DFT results

Compound  Space group  Case  Method  Remark  Result  expt.
NiFe  R-3m  -  DFT-LDA  -  density of states N(E) averaged over approximately E_F ± 0.2 eV 1.031 states/eV per atom; spin polarization near E_F -41.35 %; largest single-site spin moment (m_max) 2.373 μB  Fe0.5Ni0.5 (alloy, Fm-3m): ordered moment = 2.6 μB (for Fe, neutron diffraction and magnetometry)
NdRh3C  Pm-3m  (001) in-plane biaxial strain of +0.75%  GGA-PBE  doubtful  density of states N(E) averaged over approximately E_F ± 0.2 eV 4.503 states/eV per atom  -
LaAlRu  Imma  (001) in-plane biaxial strain of +0.75%  GGA-PBE  -  density of states N(E) averaged over approximately E_F ± 0.2 eV 0.657 states/eV per atom; strain energy 0.668 meV/atom; half-trace of the in-plane stress tensor (compression negative) 0.833 GPa  -
D019 V3Sn  P63/mmc  at 2 GPa  MS2  -  density of states N(E) averaged over approximately E_F ± 0.2 eV 1.102 states/eV per atom  -
Ti3PdSi4  Pm  -  RPBE  -  density of states N(E) averaged over approximately E_F ± 0.2 eV 0.696 states/eV per atom  -
Cu  Fm-3m  -  PBE+SOC  -  density of states N(E) averaged over approximately E_F ± 0.2 eV 0.313 states/eV per atom; average Fermi velocity 10.75 10⁵ m/s  -
Ta3As5  Pmmm  -  r2SCAN meta-GGA  -  density of states N(E) averaged over approximately E_F ± 0.2 eV 0.510 states/eV per atom  -
CoZnTe2  P-3m1  +0.75% uniaxial deformation along [11-20]  AM05  -  density of states N(E) averaged over approximately E_F ± 0.2 eV 0.686 states/eV per atom; average Fermi velocity 4.482 10⁵ m/s; strain energy 0.215 meV/atom; uniaxial stress (tension positive) 0.551 GPa  -
HfTiIr2Si4  Pm  +2% biaxial strain parallel to (001), zero out-of-plane strain  GGA-PBEsol  -  density of states N(E) averaged over approximately E_F ± 0.2 eV 0.559 states/eV per atom; strain energy 14.50 meV/atom; half-trace of the in-plane stress tensor (compression negative) 7.583 GPa  -
Sn2ZnSe3  I4/mmm  -  rev-vdW-DF2  -  density of states N(E) averaged over approximately E_F ± 0.2 eV 0.101 states/eV per atom  -
Nb3RuN4  P3m1  (0001) in-plane biaxial strain of -0.75%  GGA-PBEsol  -  density of states N(E) averaged over approximately E_F ± 0.2 eV 0.421 states/eV per atom; strain energy 1.677 meV/atom; half-trace of the in-plane stress tensor (compression negative) -3.248 GPa  -
WAlN2  P3m1  -  GGA-PBE  -  density of states N(E) averaged over approximately E_F ± 0.2 eV 0.684 states/eV per atom; average Fermi velocity 2.368 10⁵ m/s; Hill-averaged shear modulus G_H 103.7 GPa; E_Hill 272.0 GPa; elastic modulus C11 374.4 GPa; elastic modulus C12 150.0 GPa  -
CaSrRu2O6  Imm2  -  GGA-PBEsol  -  density of states N(E) averaged over approximately E_F ± 0.2 eV 0.567 states/eV per atom; spin polarization near E_F -19.89 %; largest single-site spin moment (m_max) 1.193 μB  -
TiNbGe2  Cmmm  -  GGA-PBE  -  density of states N(E) averaged over approximately E_F ± 0.2 eV 0.523 states/eV per atom  -
YB6  Pm-3m  -  SCAN  -  density of states N(E) averaged over approximately E_F ± 0.2 eV 0.119 states/eV per atom  -
Ge2Si3C3Sn2  R3m  -  rev-vdW-DF2  -  density of states N(E) averaged over approximately E_F ± 0.2 eV 0.152 states/eV per atom  -
HfSi  P6_3/mmc  -  WC  doubtful  density of states N(E) averaged over approximately E_F ± 0.2 eV 0.291 states/eV per atom; average Fermi velocity 4.900 10⁵ m/s  -
NbTaMo2  Fm-3m  at the lattice parameters of NbWMo2  GGA-PBEsol  -  density of states N(E) averaged over approximately E_F ± 0.2 eV 0.564 states/eV per atom; average Fermi velocity 8.321 10⁵ m/s  -
HfPtSi4  Amm2  at the lattice parameters of TiPtSi4  r2SCAN meta-GGA  -  density of states N(E) averaged over approximately E_F ± 0.2 eV 0.403 states/eV per atom  -
PbGe2C  R3m  (11-20) in-plane biaxial strain of -0.8%  DFT-LDA  -  density of states N(E) averaged over approximately E_F ± 0.2 eV 0.050 states/eV per atom; strain energy 1.525 meV/atom; half-trace of the in-plane stress tensor (compression negative) -1.628 GPa  -
RuNi  P4/mmm  +1.5% uniaxial deformation along [100]  BLYP  -  density of states N(E) averaged over approximately E_F ± 0.2 eV 1.323 states/eV per atom; average Fermi velocity 3.903 10⁵ m/s  -
LaNi2SnSi  I4mm  -  GGA-PBEsol  -  density of states N(E) averaged over approximately E_F ± 0.2 eV 0.757 states/eV per atom  -
CoNiSi2  P2_1  -2% uniaxial deformation along [100]  GGA-PBEsol  -  density of states N(E) averaged over approximately E_F ± 0.2 eV 0.395 states/eV per atom; strain energy 3.525 meV/atom; uniaxial stress (tension positive) -5.315 GPa  -
IrCu2Al3  Cmmm  (001) in-plane biaxial strain of +3.6%  DFT-LDA  -  density of states N(E) averaged over approximately E_F ± 0.2 eV 0.271 states/eV per atom; strain energy 18.37 meV/atom; half-trace of the in-plane stress tensor (compression negative) 6.596 GPa  -
InAlAsSb  R3m  -  r2SCAN meta-GGA  -  density of states N(E) averaged over approximately E_F ± 0.2 eV 0.019 states/eV per atom  -
SrRu2HfO6  R32  at the lattice parameters of SrAl2HfO6  GGA-PBEsol  -  density of states N(E) averaged over approximately E_F ± 0.2 eV 0.654 states/eV per atom; spin polarization near E_F -12.86 %; largest single-site spin moment (m_max) 0.396 μB  -
WTaTe4  P-6m2  -  r2SCAN meta-GGA  -  density of states N(E) averaged over approximately E_F ± 0.2 eV 0.473 states/eV per atom  -
Ba3Al2Si2  Immm  (100) in-plane biaxial strain of -3%  MS2  -  density of states N(E) averaged over approximately E_F ± 0.2 eV 0.411 states/eV per atom  -
B2 ZrRh  -  -  r2SCAN meta-GGA  -  density of states N(E) averaged over approximately E_F ± 0.2 eV 0.900 states/eV per atom; average Fermi velocity 5.792 10⁵ m/s  -
ZrP  Fm-3m  at 2.5 GPa  LAK  -  density of states N(E) averaged over approximately E_F ± 0.2 eV 0.446 states/eV per atom; average Fermi velocity 8.279 10⁵ m/s  -
antiperovskite Ti3InC  Pm-3m  -  AM05  -  density of states N(E) averaged over approximately E_F ± 0.2 eV 0.656 states/eV per atom  -
TiVSiGe  Pm  (010) in-plane biaxial strain of -0.8%  DFT-LDA  -  density of states N(E) averaged over approximately E_F ± 0.2 eV 0.703 states/eV per atom; average Fermi velocity 3.233 10⁵ m/s  -